Relaxed structures from a DFT study of interstitial Be at the As core of the 90° Shockley partial in GaAs (F-43m)

They can include metastable forms and reference structures, such as a clean host or a free molecule. Learned potentials proposed many of the starting structures, and made any amorphous part.

The defect in the dipole's cell (As288BeGa288, charge -3, net moment 1 μB), relaxed in r2SCAN:
577
Lattice="19.6274 -19.6999 0.0151 21.968 19.6999 -0.0305 0 0 16.0337" pbc="T T T"
As 20.318 -6.989 0.006
As 27.194 -6.986 0.003
Ga 22.636 -6.155 0.006
Ga 29.499 -6.201 0.013
Ga 8.603 -6.125 0.004
As 29.544 -3.77 0.025
As 8.515 -3.666 0.007
As 22.748 -3.701 0.013
Ga 31.831 -2.982 0.049
Ga 18.188 -2.881 0.007
Ga 25.068 -2.864 0.012
As 18.52 -0.436 0.01
As 25.291 -0.41 0.011
Ga 1.15 0.412 0.004
Ga 7.923 0.401 0.049
Ga 20.846 0.408 0.011
Ga 27.6 0.431 -0.004
As 21.127 2.859 0.005
As 28.074 2.864 0.01
As 14.352 3.002 -0.01
Ga 16.636 3.747 0
Ga 23.46 3.693 0.012
Ga 30.477 3.652 0.008
As 30.554 6.127 -0.005
As 16.709 6.18 -0.004
As 23.577 6.153 -0.001
Ga 19.005 6.983 -0.009
Ga 25.907 6.973 0.004
As 19.031 9.427 -0.016
As 25.946 9.436 -0.011
Ga 14.444 10.191 -0.01
Ga 21.327 10.259 -0.019
Ga 28.272 10.258 -0.01
As 14.436 12.612 -0.006
As 28.253 12.723 -0.023
As 32.149 -0.577 0.125
As 3.487 -0.415 0.067
Ga 13.878 0.62 0.273
Ga 11.64 0.615 1.304
As 12.243 -3.58 1.846
Ga 12.18 -6.066 1.933
As 35.243 -0.597 1.925
Ga 39.322 0.408 1.938
As 10.963 2.938 1.893
Ga 8.707 7.037 1.942
As 16.967 -16.841 1.984
Ga 19.269 -16.002 1.997
As 19.162 -13.546 1.999
As 26.05 -13.492 1.984
Ga 14.448 -12.789 1.999
Ga 21.467 -12.72 2.002
As 14.457 -10.295 1.995
As 21.436 -10.265 2.003
As 28.314 -10.231 1.986
Ga 16.79 -9.455 2.006
Ga 30.623 -9.457 2
Ga 9.817 -9.414 2.01
Ga 23.739 -9.427 2.006
As 16.836 -6.983 2.015
As 23.767 -6.979 2.01
As 30.623 -7.03 2.012
As 9.833 -6.915 2.002
Ga 32.933 -6.279 2.011
Ga 19.174 -6.164 2.014
Ga 26.072 -6.155 2.007
As 32.937 -3.865 2.029
As 5.043 -3.67 2.012
As 19.299 -3.705 2.026
As 26.155 -3.709 2.018
Ga 35.218 -3.028 1.983
Ga 21.64 -2.867 2.026
Ga 28.466 -2.911 2.022
Ga 14.682 -2.82 1.978
As 28.537 -0.453 2.038
As 21.918 -0.417 2.044
Ga 17.487 0.4 2.037
Ga 30.793 0.355 1.988
As 31.631 2.736 1.992
As 4.243 2.876 1.99
As 17.707 2.857 2.004
As 24.598 2.87 2.024
Ga 34.126 3.474 1.965
Ga 20.011 3.687 2.012
Ga 26.969 3.674 2.045
Ga 6.494 3.766 1.954
Ga 13.205 3.827 1.966
As 34.085 6.007 1.972
As 20.126 6.142 1.997
As 27.066 6.146 2.013
As 13.267 6.246 1.995
Ga 29.418 6.944 2.022
Ga 15.575 6.984 2
Ga 22.435 6.978 2.002
As 15.589 9.416 2.001
As 22.477 9.438 1.988
As 29.455 9.432 1.996
Ga 17.882 10.23 1.989
Ga 24.79 10.271 1.991
As 17.856 12.669 1.98
As 24.772 12.731 1.98
Ga 20.134 13.521 1.973
Ga 27.089 13.569 1.984
As 20.039 15.971 1.958
Ga 22.312 16.812 1.961
As 22.014 19.269 1.961
Ga 7.36 -2.792 2.053
As 15.198 -0.408 2.059
Be 33.167 -0.45 2.134
Ga 4.676 0.429 2.056
Ga 24.264 0.422 2.058
As 7.056 -0.336 2.196
As 11.751 -0.366 3.628
Ga 11.195 -2.757 3.905
As 31.921 -0.605 3.929
Ga 9.854 3.817 3.921
As 9.847 6.249 3.937
As 20.438 -16.826 4.005
Ga 22.729 -15.991 4.011
As 15.678 -13.558 4.001
As 22.622 -13.538 4.007
Ga 17.995 -12.727 4.005
Ga 24.913 -12.702 4.002
As 10.979 -10.292 4.006
As 17.971 -10.268 4.006
As 24.879 -10.254 4.006
Ga 13.299 -9.413 3.991
Ga 20.289 -9.443 4.009
Ga 27.175 -9.432 3.996
As 20.331 -6.987 4.013
As 27.186 -6.997 4.009
As 13.322 -6.919 3.973
Ga 29.486 -6.207 4.01
Ga 15.677 -6.125 4.017
Ga 22.646 -6.148 4.016
Ga 8.681 -6.013 4.013
As 29.501 -3.785 4.035
As 36.299 -3.801 4.014
As 15.771 -3.657 4.031
As 22.768 -3.697 4.023
As 8.71 -3.502 4.02
Ga 31.785 -3.015 4.002
Ga 3.806 -2.875 4.004
Ga 18.153 -2.863 4.027
Ga 25.089 -2.858 4.04
As 3.476 -0.419 4.005
As 38.35 -0.43 4
Ga 1.158 0.421 3.984
Ga 14.046 0.393 4.046
Ga 36.043 0.383 3.962
As 28.13 2.816 4.047
As 35.44 2.799 3.97
As 14.275 2.869 3.954
As 21.132 2.861 4.018
As 7.573 3.006 3.985
Ga 30.552 3.553 4.046
Ga 16.573 3.674 4
Ga 23.466 3.699 4.026
Ga 37.748 3.681 3.961
As 16.68 6.127 3.999
As 30.588 6.063 4.024
As 23.585 6.163 4.006
Ga 18.982 6.95 3.999
Ga 32.93 6.903 3.98
Ga 12.138 7.038 3.996
Ga 25.916 6.993 4.007
As 19.021 9.399 3.99
As 12.135 9.464 4
As 25.968 9.462 3.993
Ga 14.446 10.22 4.004
Ga 21.316 10.245 3.99
Ga 28.301 10.301 3.992
As 14.436 12.646 4.01
As 21.29 12.699 3.978
As 28.313 12.785 3.983
Ga 16.722 13.466 3.996
Ga 23.587 13.532 3.98
As 23.483 15.986 3.97
Ga 18.91 16.805 3.976
As 18.482 -0.418 4.093
As 25.379 -0.415 4.061
Ga 20.82 0.41 4.062
Ga 27.751 0.353 4.203
Ga 8.085 0.619 4.282
Ga 10.318 0.609 5.322
As 34.934 -0.473 5.903
As 10.937 2.935 5.901
As 16.974 -16.833 6.012
Ga 19.275 -15.996 6.015
As 19.167 -13.539 6.014
As 26.046 -13.49 6.021
Ga 14.493 -12.733 6.004
Ga 21.473 -12.715 6.014
As 14.479 -10.258 5.994
As 21.441 -10.259 6.015
As 28.317 -10.235 5.998
Ga 9.818 -9.415 6.009
Ga 16.809 -9.44 6.009
Ga 23.744 -9.419 6.009
Ga 30.618 -9.439 6.016
As 16.852 -6.978 6.007
As 23.78 -6.971 6.019
As 30.615 -7.011 6.02
As 9.832 -6.918 6.013
Ga 19.186 -6.162 6.016
Ga 32.916 -6.241 6.021
Ga 12.176 -6.068 5.997
Ga 26.089 -6.143 6.018
As 32.884 -3.814 6.028
As 5.018 -3.697 6
As 19.312 -3.708 6.017
As 26.195 -3.702 6.034
As 12.229 -3.578 5.997
Ga 21.651 -2.871 6.027
Ga 35.122 -2.934 5.972
Ga 7.322 -2.813 6.003
Ga 28.484 -2.804 6.038
As 21.954 -0.424 6.042
Ga 4.493 0.419 6.046
Ga 39.408 0.425 6.001
As 31.884 2.762 6.04
As 4.234 2.882 6.006
As 17.679 2.854 6.013
As 24.609 2.872 6.025
Ga 34.225 3.627 5.993
Ga 13.227 3.725 5.967
Ga 19.997 3.677 6.013
Ga 26.979 3.688 6.028
Ga 6.497 3.768 6.013
As 20.118 6.135 6.005
As 34.144 6.107 5.985
As 13.253 6.175 5.986
As 27.068 6.156 6.009
Ga 29.42 6.949 6.005
Ga 8.71 7.027 5.959
Ga 15.556 6.96 5.999
Ga 22.429 6.972 6.004
As 15.583 9.397 6
As 22.472 9.43 5.995
As 29.456 9.435 5.993
Ga 17.882 10.208 5.994
Ga 24.785 10.26 5.993
As 17.869 12.646 5.986
As 24.763 12.718 5.984
Ga 20.143 13.516 5.986
Ga 27.076 13.55 5.979
As 20.059 15.968 5.979
Ga 22.331 16.819 5.985
As 22.098 19.284 6
Ga 14.636 -2.791 6.057
As 29.072 -0.458 6.077
As 6.771 -0.4 6.084
Ga 17.298 0.41 6.087
Ga 24.279 0.419 6.051
Ga 32.592 0.363 6.085
As 14.908 -0.338 6.202
As 10.21 -0.388 7.626
Ga 10.822 -2.78 7.904
Ga 27.781 0.347 7.95
Ga 35.979 0.357 7.895
Ga 9.87 3.786 7.922
As 20.439 -16.826 8.027
Ga 22.725 -15.99 8.024
As 15.675 -13.548 8.015
As 22.627 -13.532 8.02
Ga 17.993 -12.721 8.019
Ga 24.907 -12.664 8.014
As 10.977 -10.28 8.017
As 17.969 -10.259 8.019
As 24.884 -10.222 8.015
Ga 13.308 -9.438 8.002
Ga 20.289 -9.437 8.02
Ga 27.188 -9.41 8.003
As 13.353 -6.96 7.982
As 20.329 -6.98 8.025
As 27.214 -6.969 8.019
Ga 15.7 -6.153 8.014
Ga 29.52 -6.168 8.033
Ga 8.604 -6.125 8.019
Ga 22.648 -6.147 8.025
As 36.272 -3.808 7.953
As 8.515 -3.665 8.023
As 15.826 -3.695 8.013
As 22.768 -3.695 8.035
As 29.566 -3.728 8.033
Ga 3.839 -2.865 8.024
Ga 18.187 -2.879 8.025
Ga 25.093 -2.853 8.029
As 18.515 -0.434 8.027
As 25.399 -0.412 8.044
As 38.29 -0.446 7.976
Ga 20.838 0.41 8.028
As 28.133 2.819 8.011
As 35.441 2.797 7.996
As 7.63 2.887 7.992
As 21.125 2.86 8.019
As 14.349 3.001 8.005
Ga 30.552 3.561 8.019
Ga 16.631 3.748 8.014
Ga 23.46 3.696 8.017
Ga 37.745 3.688 7.993
As 30.587 6.069 7.993
As 9.839 6.222 7.958
As 16.706 6.182 8.008
As 23.575 6.156 8.01
Ga 32.926 6.919 7.989
Ga 12.136 7.007 7.987
Ga 19.004 6.98 8.008
Ga 25.906 6.977 8.008
As 12.131 9.44 7.996
As 19.034 9.421 8.002
As 25.947 9.439 7.999
Ga 14.44 10.207 7.999
Ga 21.329 10.256 7.999
Ga 28.274 10.259 7.995
As 14.425 12.635 8.003
As 21.304 12.707 7.992
As 28.255 12.724 7.988
Ga 16.71 13.458 7.972
Ga 23.602 13.539 7.992
As 23.51 15.992 7.988
Ga 18.886 16.79 7.972
Ga 31.884 -3.019 8.107
As 3.512 -0.412 8.103
Ga 1.186 0.421 8.063
Ga 7.924 0.403 8.065
Ga 13.874 0.619 8.288
As 32.417 -0.624 8.427
Ga 11.637 0.615 9.321
As 34.7 -0.635 9.7
As 12.241 -3.579 9.863
As 10.961 2.937 9.909
As 16.973 -16.839 10.022
Ga 19.274 -15.995 10.028
As 19.164 -13.541 10.023
As 26.049 -13.492 10.002
Ga 14.453 -12.771 10.018
Ga 21.47 -12.713 10.023
As 14.461 -10.282 10.015
As 21.444 -10.258 10.022
As 28.309 -10.235 10.005
Ga 30.615 -9.468 10.019
Ga 9.817 -9.41 10.025
Ga 16.793 -9.448 10.024
Ga 23.748 -9.417 10.024
As 16.839 -6.978 10.033
As 23.786 -6.967 10.027
As 30.61 -7.043 10.032
As 9.833 -6.913 10.019
Ga 32.921 -6.326 10.049
Ga 19.177 -6.161 10.03
Ga 12.179 -6.064 9.951
Ga 26.096 -6.137 10.025
As 5.051 -3.673 10.032
As 19.302 -3.702 10.042
As 26.204 -3.687 10.033
Ga 35.126 -3.041 9.951
Ga 21.644 -2.864 10.036
Ga 14.679 -2.819 9.995
As 21.926 -0.414 10.048
As 28.804 -0.423 10.046
Ga 24.275 0.423 10.032
Ga 39.313 0.408 9.997
As 4.248 2.876 10.011
As 17.703 2.859 10.018
As 24.602 2.873 10.02
Ga 34.117 3.528 9.99
Ga 20.008 3.688 10.024
Ga 26.976 3.678 10.005
Ga 6.497 3.767 9.973
Ga 13.204 3.826 9.982
As 34.09 6.043 9.989
As 20.125 6.143 10.013
As 27.068 6.149 10.007
As 13.266 6.245 10.009
Ga 29.42 6.945 9.995
Ga 8.705 7.034 9.96
Ga 15.574 6.985 10.012
Ga 22.434 6.979 10.013
As 15.585 9.416 10.009
As 22.479 9.437 10.005
As 29.457 9.432 9.994
Ga 17.88 10.227 10.001
Ga 24.792 10.269 10.003
As 17.853 12.667 9.987
As 24.777 12.728 9.997
Ga 20.133 13.515 9.991
Ga 27.094 13.566 9.999
As 20.038 15.964 9.978
Ga 22.311 16.811 9.983
As 22.007 19.268 9.998
As 32.899 -3.926 10.101
Ga 28.524 -2.87 10.052
Ga 7.366 -2.794 10.072
As 15.193 -0.407 10.075
Ga 4.697 0.43 10.084
Ga 17.479 0.402 10.05
As 31.672 2.774 10.066
As 7.072 -0.336 10.217
Ga 31.149 0.343 10.264
As 11.751 -0.365 11.646
Ga 11.195 -2.757 11.924
As 38.12 -0.451 11.926
Ga 35.683 0.295 11.901
Ga 9.856 3.813 11.939
As 20.447 -16.827 12.025
Ga 22.735 -15.988 12.031
As 15.65 -13.585 12.019
As 22.625 -13.535 12.026
Ga 17.973 -12.743 12.024
Ga 24.915 -12.698 12.021
As 10.976 -10.288 12.026
As 17.962 -10.28 12.023
As 24.884 -10.247 12.024
Ga 13.295 -9.413 12.011
Ga 20.283 -9.448 12.025
Ga 27.181 -9.423 12.016
As 20.33 -6.99 12.028
As 27.2 -6.982 12.029
As 13.321 -6.919 11.992
Ga 29.507 -6.196 12.039
Ga 15.675 -6.126 12.034
Ga 22.648 -6.148 12.029
Ga 8.682 -6.014 12.031
As 36.26 -3.797 11.982
As 15.769 -3.657 12.047
As 22.774 -3.695 12.033
As 8.713 -3.504 12.039
Ga 3.809 -2.879 12.021
Ga 18.149 -2.863 12.04
Ga 25.099 -2.855 12.035
As 3.483 -0.422 12.023
As 25.376 -0.406 12.041
Ga 1.168 0.418 12.001
Ga 27.72 0.417 12.049
As 35.368 2.761 11.978
As 14.275 2.869 11.971
As 21.131 2.862 12.027
As 28.095 2.864 12.036
As 7.575 3.003 12.002
Ga 30.493 3.65 12.05
Ga 37.7 3.646 11.984
Ga 16.573 3.675 12.015
Ga 23.464 3.704 12.021
As 16.68 6.128 12.013
As 30.562 6.125 12.022
As 9.846 6.244 11.954
As 23.585 6.165 12.016
Ga 32.921 6.909 12
Ga 12.137 7.03 12.013
Ga 18.982 6.951 12.015
Ga 25.918 6.992 12.01
As 19.019 9.401 12.004
As 12.133 9.453 12.016
As 25.969 9.46 12.005
Ga 14.449 10.195 12.023
Ga 21.316 10.241 12.007
Ga 28.302 10.298 11.998
As 14.435 12.612 12.036
As 21.29 12.695 11.995
As 28.315 12.782 11.997
Ga 16.704 13.468 11.989
Ga 23.588 13.527 11.996
As 23.486 15.98 11.986
Ga 18.87 16.803 11.969
As 29.559 -3.759 12.057
Ga 31.847 -2.966 12.1
As 18.476 -0.417 12.103
Ga 14.046 0.393 12.064
Ga 20.812 0.412 12.06
As 32.262 -0.58 12.226
Ga 8.092 0.618 12.304
Ga 10.321 0.609 13.345
As 34.716 -0.597 13.918
Ga 39.304 0.394 13.921
As 10.94 2.934 13.92
As 16.954 -16.852 14.009
Ga 19.26 -16.009 14.023
As 19.156 -13.551 14.028
As 26.045 -13.494 14.038
Ga 14.442 -12.784 14.019
Ga 21.464 -12.721 14.03
As 14.457 -10.294 14.01
As 21.436 -10.264 14.031
As 28.311 -10.245 14.015
Ga 16.79 -9.462 14.024
Ga 30.612 -9.459 14.032
Ga 9.817 -9.415 14.03
Ga 23.74 -9.422 14.025
As 16.842 -6.994 14.022
As 23.776 -6.971 14.034
As 30.609 -7.037 14.043
As 9.832 -6.918 14.033
Ga 19.177 -6.171 14.029
Ga 12.176 -6.068 14.016
Ga 26.086 -6.144 14.034
As 5.019 -3.703 14.017
As 19.305 -3.714 14.029
As 26.183 -3.693 14.046
As 12.23 -3.578 14.016
Ga 35.137 -2.983 13.992
Ga 21.644 -2.875 14.033
Ga 7.322 -2.816 14.021
As 21.936 -0.426 14.039
Ga 24.249 0.432 14.025
As 4.238 2.879 14.022
As 17.682 2.856 14.03
As 24.586 2.879 14.032
Ga 34.096 3.497 14.002
Ga 13.23 3.724 13.986
Ga 20.002 3.677 14.028
Ga 26.943 3.705 14.033
Ga 6.499 3.765 14.03
As 34.083 6.022 14
As 20.12 6.136 14.022
As 13.255 6.172 14.004
As 27.057 6.168 14.024
Ga 8.708 7.019 13.975
Ga 15.56 6.952 14.018
Ga 22.433 6.969 14.021
Ga 29.402 6.979 14.021
As 15.586 9.386 14.021
As 22.473 9.428 14.012
As 29.449 9.454 14.012
Ga 17.879 10.215 14.006
Ga 24.788 10.254 14.01
As 17.858 12.656 13.99
As 24.763 12.712 14
Ga 20.134 13.519 13.994
Ga 27.077 13.543 13.996
As 20.04 15.971 13.972
Ga 22.315 16.818 13.984
As 22.032 19.279 13.967
Ga 32.914 -6.29 14.052
As 32.901 -3.886 14.082
Ga 28.498 -2.88 14.058
Ga 14.637 -2.791 14.075
As 6.773 -0.403 14.102
As 28.762 -0.43 14.083
Ga 31.12 0.33 14.133
Ga 4.497 0.416 14.061
Ga 17.302 0.411 14.103
As 31.641 2.772 14.056
As 14.911 -0.338 14.219
As 10.211 -0.389 15.647
Ga 35.921 0.314 15.836
Ga 10.822 -2.78 15.922
As 38.274 -0.449 15.936
Ga 9.87 3.784 15.94
As 20.432 -16.832 16.029
Ga 22.719 -15.996 16.034
As 15.654 -13.575 16.023
As 22.621 -13.539 16.034
Ga 17.976 -12.737 16.031
Ga 24.902 -12.672 16.029
As 10.975 -10.292 16.036
As 17.958 -10.273 16.033
As 24.875 -10.232 16.032
Ga 13.303 -9.447 16.017
Ga 20.279 -9.446 16.035
Ga 27.178 -9.423 16.019
As 13.352 -6.967 15.998
Ga 15.699 -6.158 16.029
As 36.285 -3.824 15.982
As 15.827 -3.699 16.029
Ga 3.831 -2.867 16.033
As 35.399 2.748 15.981
As 7.63 2.885 16.01
Ga 37.709 3.658 15.987
As 9.839 6.219 15.975
Ga 32.917 6.901 16.008
Ga 12.136 7.003 16.005
As 12.133 9.433 16.014
As 21.297 12.712 16.003
Ga 16.714 13.449 15.995
Ga 23.596 13.54 16.004
As 23.499 15.994 15.992
Ga 18.888 16.793 15.976
